{"compound": "SrAgCu2Sb2", "space_group": "P-3m1", "system": "Ga substituting for Sb, 1 in 8", "method": "r2SCAN", "substitution energy [eV]": 0.61}
{"compound": "Mn2 O7 P1 V1", "space_group": "Cm, no. 8", "system": "Zn_Mn, 1-in-8 replacement", "method": "r2SCAN", "substitution energy [eV]": 1.10}
{"compound": "Al2 Ga3 P5(100) slab", "space_group": "Imm2, no. 44", "system": "5.8 Å thick film", "method": "HSE06", "surface energy [J/m2]": 0.98}
{"compound": "Ba2 Bi1 Cu2 S5(010) slab", "space_group": "C2/m, no. 12", "system": "6.0 Å thick film", "method": "r2SCAN", "work function [eV]": 4.15}
{"compound": "Hf3 S3 Se5 Zr1", "space_group": "P1, no. 1", "system": "Br_Se (site 1 of 5), 1-in-10 replacement", "method": "r2SCAN", "remark": "doubtful", "net spin moment of the cell [μB]": 0.290, "largest spin moment on one atom [μB]": 0.071}
{"compound": "nickel dichloride", "space_group": "P63mc, no. 186", "system": "2D slab, number of layers: 1", "method": "TASK", "net magnetic moment [μB/atom]": 0.67}
{"compound": "Al4 As3 Ga1 P2(100) slab", "space_group": "I-4m2, no. 119", "system": "7.9 Å thick film", "method": "HSE06", "ionization energy [eV]": 5.90}
{"compound": "BSe", "space_group": "P-3m1", "system": "sheet, 2 layers", "method": "r²SCAN+D4", "mean electron effective mass [m_e]": 0.34}
{"compound": "BaCaZn", "space_group": "C2/m", "system": "(010) surface, 6.7 Å film", "method": "PBEsol", "work function [eV]": 2.55}
{"compound": "orthorhombic perovskite yttrium scandate(001) slab", "system": "10.8 Å thick film", "method": "LDA", "remark": "doubtful: it includes the strain energy of another functional's geometry", "surface energy [J/m2]": 1.65}
{"compound": "In1 Nb1 Ti2", "space_group": "Cmcm, no. 63", "method": "mBEEF", "calculated band gap [eV]": 0.00}
{"compound": "WMoS2Te2", "space_group": "P2/m", "system": "sheet, 1 layer", "method": "r²SCAN+D3(BJ)", "remark": "doubtful", "ionization energy [eV]": 4.47}